DFT results

[ωB97X-D3(BJ)] RhH2Cl + SiH4 → RhH3 + SiH3Cl (gas-phase ligand exchange): distance between the newly bonded Rh and H atoms in the first product = 1.51 Å, MBO(Rh–H) for the new bond in the first product = 0.96, q_Rh (Hirshfeld, product 1) = 0.23 e, d(Si–Cl) of the new bond in the second product = 2.05 Å, Si-Cl Mayer BO (bond formed, product 2) = 1.13, Hirshfeld charge of the silicon atom in the second product = 0.34 e
[ωB97X-D3(BJ)] the gas-phase ligand exchange Rh(hfac)(CO)2 + BH3 → RhH(CO)2 + BH2OC(CF3)(CHC(CF3)(O)), hfac: hexafluoroacetylacetonate: distance between the newly bonded Rh and H atoms in the first product = 1.52 Å, MBO(Rh–H) for the new bond in the first product = 0.92, q_Rh (Hirshfeld, product 1) = 0.08 e, d(B–O) of the new bond in the second product = 1.55 Å, B-O Mayer BO (bond formed, product 2) = 1.52, Hirshfeld charge of the boron atom in the second product = 0.09 e
[ωB97X-D3(BJ)] the reactant complex of the gas-phase insertion RhH(CO)4 + GeH2 → Rh(GeH3)(CO)4, singlet: r_Rh–H (bond cleaved in the reaction) = 1.57 Å, rhodium-hydrogen bond order from Mayer analysis for the bond that the reaction breaks = 0.81, d(Rh–Ge) for the bond formed by the reaction = 2.80 Å, Mayer bond order of the Rh–Ge bond formed in the reaction = 0.36, d(Ge–H) for the bond formed by the reaction = 3.13 Å, Mayer bond order of the Ge–H bond formed in the reaction = 0.00
[ωB97X-D3(BJ)] RhF6 + GeH4 → RhHF5 + GeH3F (gas-phase ligand exchange) (remark: a species has a lower, rearranged form): distance between the newly bonded Rh and H atoms in the first product = 1.55 Å, MBO(Rh–H) for the new bond in the first product = 0.82, q_Rh (Hirshfeld, product 1) = 0.92 e